Computed values

Calculations on TbFe(CN)6·4H2O (Cmcm, #63) with r2SCAN+rVV10 yield a formation energy of -0.6 eV per atom.

With r2SCAN+rVV10, we obtain for KAgCdSe2 (Cmme) a formation energy of -0.8 eV per atom.

With r2SCAN, we obtain for LaNbY (P4/nmm, #129) a formation energy of 0.1 eV per atom.

With r2SCAN+rVV10, we obtain for C10H16Cl2N4O8 (P-1) a formation energy of -0.2 eV per atom.

Calculations on CeP2Se6 (P42/m, #84) with r2SCAN+rVV10 yield a formation energy of -0.7 eV per atom.

With r2SCAN, we obtain for Ba2Mg3In2 (C2/m) a formation energy of -0.3 eV per atom.

Calculations on MgPt6Y (P4/mmm, #123) with r2SCAN yield a formation energy of -0.8 eV per atom.

Calculations on FeGa6La2 (Fm-3m, #225) with r2SCAN yield a formation energy of -0.6 eV per atom.

Calculations on I4KNa2Rb (P2/m, #10) with r2SCAN+rVV10 yield a formation energy of -1.6 eV per atom.

Calculations on C18H10Br2Cl4N2 (P21/c, #14) with r2SCAN+rVV10 yield a formation energy of 0.0 eV per atom.

With r2SCAN, we obtain for AgCa2Pt (Fm-3m, #225) a formation energy of -0.6 eV per atom.

Calculations on AgPdZn2 (P2/m, #10) with r2SCAN yield a formation energy of -0.3 eV per atom.

With r2SCAN, we obtain for BrCLa2N3 (Cmmm, #65) a formation energy of -1.5 eV per atom.

With r2SCAN, we obtain for Al4Au4Sr (I4/m, #87) a formation energy of -0.6 eV per atom.

With r2SCAN+rVV10, we obtain for Cl3OOs (P42/mnm, #136) a formation energy of -0.8 eV per atom.

Calculations on Cl6CsRhTl (P312, #149) with r2SCAN+rVV10 yield a formation energy of -1.2 eV per atom.

Calculations on AlCLaY2 (P4/mmm, #123) with r2SCAN yield a formation energy of -0.4 eV per atom.

With r2SCAN, we obtain for Mg2Pt9Sn (P4/mmm, #123) a formation energy of -0.5 eV per atom.

With r2SCAN+rVV10, we obtain for GeS4Th (I41/amd, #141) a formation energy of -1.3 eV per atom.

With r2SCAN+U+rVV10, we obtain for KSrVCl6 (P-31c) a formation energy of -2.1 eV per atom.

With r2SCAN+U+rVV10, we obtain for CaCl6CoRb2 (R-3m, #166) a formation energy of -2.1 eV per atom.

Calculations on C16H11F3O (P-1, #2) with r2SCAN+rVV10 yield a formation energy of -0.3 eV per atom.

Calculations on Ge4NbPt3Y2 (P-4m2, #115) with r2SCAN yield a formation energy of -0.9 eV per atom.

Calculations on NiRh2Zn (I-4m2, #119) with r2SCAN yield a formation energy of -0.2 eV per atom.

With r2SCAN+rVV10, we obtain for Ba2MgBiSb (Cmc21) a formation energy of -1.1 eV per atom.

With r2SCAN+rVV10, we obtain for C3H10Cl5Hg2N (P-1, #2) a formation energy of -0.5 eV per atom.

Calculations on HfI2Cl2 (P2/c) with r2SCAN+rVV10 yield a formation energy of -1.6 eV per atom.

Calculations on Mn2Pd3Pt2 (C2/m, #12) with r2SCAN yield a formation energy of -0.4 eV per atom.

With r2SCAN, we obtain for Nb4Rh5Ir (P-1) a formation energy of -0.5 eV per atom.

With r2SCAN+rVV10, we obtain for BiCsTl2 (Pmmn, #59) a formation energy of -0.3 eV per atom.

Calculations on Ca2O6SrTe (R-3, #148) with r2SCAN yield a formation energy of -2.5 eV per atom.

With r2SCAN, we obtain for Ca2Si3Zn6 (P-62m, #189) a formation energy of -0.3 eV per atom.